Si(110) slab with H atoms on the remaining surface sites, band of the bend of SiH bonded to three Si (4 modes per cell) at the reacting site before the step GeH3* → GeH* + H2(g) (at two bonded surface atoms (Si-GeH3 and Si-H)), cell area 1.3 nm² by PBEsol (remark: not checked against measurements; rough, from few k-points) -> sum of the two in-plane components of the infrared intensity per cell 1000 km/mol
β-Si3N4(0001) with 6.0 NH2 and 6.0 NH per nm², band of the antisymmetric deformation of CH3 bonded to Si (2 modes per cell) at the reacting site after the step N-H* + SiMe2(NMe2)2 → N-SiMe(NMe2)2* + CH4, 1.5 nm² cell by r2SCAN+rVV10 (remark: not checked against measurements; the product may have lower forms) -> out-of-plane IR intensity per cell 1.7 km/mol
α-cristobalite SiO$_2$(101) surface with 4.9 single silanol groups per nm², band of the bend of OH bonded to Hf and Zr (mixed with the Hf-O stretch of OH bonded to Hf and Zr; the lower in wavenumber of 2 such; one mode per cell) at the reacting site after the step Hf-O-H* + ZrCl4 → Hf-O-ZrCl3* + HCl (earlier: HfCl4 binds at O-H and loses Cl as HCl, then H2O replaces the grafted group's Cl with OH, releasing HCl (three times)), cell area 1.6 nm² by rev-vdW-DF2 (remark: not checked against measurements; the product may have lower forms) -> out-of-plane IR intensity per cell 89 km/mol
($\bar{1}$11) facet of monoclinic HfO$_2$ hydroxylated to 2.3 terminal and 2.3 bridging OH sites per nm², band of the O-H stretch of weakly hydrogen-bonded OH bonded to Hf (one mode per cell) at the reacting site before the step (O)2HfCl2* + H2O → (O)2HfCl(OH)* + HCl (earlier: HfCl4 binds at O-H and loses Cl as HCl, then the grafted group loses Cl as HCl to another O-H), cell area 1.3 nm² by r2SCAN+rVV10 (remark: not checked against measurements) -> out-of-plane IR intensity per cell 20 km/mol
amorphous Al2O3 with 7.2 OH per nm², band of the Al-O stretch of OH bonded to Al (mixed with the bend of OH bonded to Al; motion of the slab's own bonds; the 2nd highest in wavenumber of 3 such; one mode per cell), 1.1 nm² cell by r2SCAN+rVV10 (remark: not checked against measurements; one small patch, and a learned potential made the glass) -> out-of-plane IR intensity per cell 6.6 km/mol
Ge(100)-(2×1) with the dangling bond of each dimer atom saturated by H, band of the antisymmetric C-H stretch of CH3 bonded to N (6 modes per cell) at the reacting site after the step Ge-H* + Hf(NEtMe)4 → Ge-Hf(NEtMe)3* + HNEtMe, cell area 1.3 nm² by PBEsol (remark: not checked against measurements; the product may have lower forms) -> out-of-plane IR intensity per cell 23 km/mol